Simulation summary

Formula; Symmetry; Functional; Result
Au₃VSSe₃; #160; HSE12s; lowest Γ-point phonon frequency excluding acoustic modes (imaginary reported as negative) 27.86 cm⁻¹
Cs₂RbCoO₆; #225; PET-OMat-S (machine-learned potential); mean atomic volume 19.9 A^3/atom